Formula; Space group; Case; Functional; Electron affinity [eV]
Ca2GeS4; Fddd, orthorhombic; (010) slab, d_slab = 12.1 Å; DFT-r2SCAN; 3.73
Li3As; P63/mmc, hexagonal; (0001) slab, d_slab = 7.8 Å; DFT-PBEsol; 1.69
CuInS2; -; (010) slab, ≈8-Å-thick layer with the outermost S substituted by Te, indices in the ordered crystal's lattice basis; WC; 4.13
MgCd3Zn2S6; P31m, trigonal; (10-10) slab, d_slab = 17.9 Å; r²SCAN+D4; 3.90